Simulation summary

At the PBEsol level, CoZnAl (space group F-43m, cubic) shows a density of states within about 0.2 eV of the Fermi level of 0.544 states/eV per atom, a mean Fermi velocity of 5.614 10⁵ m/s, a shear modulus (Hill average) of 33.98 GPa, a Young's modulus (Hill average) of 93.19 GPa, an elastic constant C11 of 174.0 GPa and an elastic constant C12 of 93.93 GPa.
According to PET-OMat-S (machine-learned potential), AuCu2Sn (space group Amm2, orthorhombic) (+1% biaxial strain in (001), no Poisson relaxation) has an energy relative to the unstrained cell of 2.158 meV/atom and a mean in-plane stress, positive in tension of 2.019 GPa.
At the PBE level, cubic BaSnO3 (space group Pm-3m) shows a formation energy of -2.17 eV per atom.
At the BLYP level, cubic strontium titanium trioxide (space group Pm-3m, cubic) shows a bulk modulus of 166 GPa. Experiment gives it a bulk modulus of 183 GPa (cubic, polycrystal, 293 K).